Simulation summary

Compound	Space group	Case	Theory	Remark	Result
cesium potassium silver fluoride (CsK3Ag4F12)	P422	-	DFT-LDA	-	DOS near EF (about ±0.4 eV) 0.270 states/eV per atom
VP2O7	P1	N substitutional on O (site 2 of 4), 1/28 substitution	HSE06 hybrid DFT	-	unit-cell parameter a 4.360 Å; unit cell dimension b 15.54 Å; c 8.077 Å; mean shortest interatomic distance from the doping site 1.555 Å; relative change in volume per atom -0.189 %
indium gallium aluminum phosphide (In3GaAl4P8)	P3m1	neutral Ga-on-In antisite defect (site 1 of 3), 48-atom supercell, elemental reference states	OFR2	doubtful: it includes the strain energy of another functional's geometry	E_form -0.39 eV
Ti-V-Mo-Co compound TiVMoCo	P4mm	-	DFT (PBEsol)	-	DOS near EF (about ±0.4 eV) 1.007 states/eV per atom
radium strontium nickel oxide (RaSr2NiO5)	Immm	-	DFT (PBEsol)	-	net magnetization 0.02 μ_B/atom
NaSrLaBr6	P3	neutral H interstitial, 27-atom cell, from the pure elements	r2SCAN meta-GGA	-	E_form 2.28 eV
SnSb2Te4	R-3m	Cr substitutional on Sb, 1/8 substitution	DFT (PBEsol)	-	total spin moment ms of the cell 3 μ_B; largest atomic spin magnetic moment 3.603 μ_B
AgMnO2	C2/m	(100) surface, 10.7 Å film	r2SCAN meta-GGA	not the ground state	specific surface energy 0.42 J/m²
indium aluminum phosphide (InAl3P4)	R3m	neutral vacancy on the Al sublattice (site 1 of 3), 32 atoms/cell	HISS	doubtful: the moment doesn't fit the electron count, so bands are partly filled on this k-mesh	calculated largest gap near EF 0.769 eV; calculated energy of the lowest unoccupied state relative to the highest occupied state 0.000 eV; total spin moment ms of the cell 2 μ_B; largest atomic spin magnetic moment 0.440 μ_B
K2LiHgF6	Fm-3m	-	DFT-LDA	-	B0 64 GPa
CuBa2O2F	R-3m	neutral vacancy on the Ba sublattice, 42 atoms/cell	r2SCAN meta-GGA	-	mean outward NN displacement Δr around the defect 0.311 Å; maximum host-atom displacement 0.364 Å
Eu2O2S	P-3m1	-	DFT-LDA	-	net magnetization 2.40 μ_B/atom
BiLa6As3Te2	P-1	neutral vacancy on the As sublattice (site 1 of 2), 36-atom supercell, elemental reference states	DFT (PBEsol)	-	E_form 3.84 eV
NbCuAl	I4mm	(100) surface, 5.7 Å film	r2SCAN meta-GGA	-	DOS near EF (about ±0.2 eV) 0.498 states/eV per atom
barium lead tin oxide (BaPbSn2O6)	Pmm2	neutral vacancy on the O sublattice (site 4 of 4), 40 atoms/cell	DFT (PBEsol)	-	calculated largest gap near EF 0.616 eV; calculated energy of the lowest unoccupied state relative to the highest occupied state 0.616 eV
MoWSe2Te2	P-3m1	Br substitutional on Te (site 2 of 2), 1/16 substitution	DFT-LDA	doubtful: it includes the strain energy of another functional's geometry	ΔE_sub -0.15 eV